delafossite copper indium oxide (space group R-3m), under uniaxial strain of +0.5% in the [0001] direction by HSE06 -> computed smallest direct gap 2.588 eV
Ag3Cs3As2 (space group R-3m) by r2SCAN+D3(BJ)-ATM+SOC -> hole mass (harmonic mean over directions) 1.070 m_e
AuAg5O4 (space group C2/m) by PBEsol -> longitudinal speed of sound in a polycrystal 2.761 km/s, transverse speed of sound in a polycrystal 1.092 km/s, elastic Debye temperature 146.2 K
α-VSr2O4 by PBEsol -> lowest optical phonon at the zone centre (negative if imaginary) 123.8 cm⁻¹
La4S2TeSeH4 (space group C2/m), +0.75% (010) biaxial strain by r2SCAN -> static dielectric constant 15.5
AuMoNbTa (space group F-43m) by r2SCAN -> formation energy 0.05 eV per atom
HfNbCN (space group P-6m2) by PET-MAD-S 1.6 (machine-learned potential) -> lowest optical phonon at the zone centre (negative if imaginary) 90.68 cm⁻¹
HfSi5C6 (space group R3), -1.5% (0001) biaxial strain by PBEsol -> computed band gap 1.19 eV